First-principles data

compound	symmetry	theory	remark	result
triclinic Cs2NiTe2S	P1, #1	r²SCAN+rVV10	-	volume 34.1 Å³/atom
trigonal Co5Al4Ge2	P-3m1, #164	DFT (r2SCAN)	the magnetic order is undecided	largest atomic moment 0.35 μB; magnetisation 0.00 T; size of the spin polarisation at Fermi level 0.00 %; lead of parallel spins over the best other order 0.0 meV per magnetic atom